Crystal  Symmetry  System  Functional  Remark  Hole-capture cross section of the -1 charge state at 300 K, direct multiphonon process [cm²]
HfZrO4  Pc  Al on Hf's site, net spin 1 μB at charge 0 and 0 μB at charge -1  HISS + one-dimensional multiphonon theory with HSE06 coupling  the same atoms are lower as another defect; the host also self-traps holes; near or past the s-wave limit, so it only shows fast capture; such values missed their lab check badly, and real capture can be far faster  3.5e-13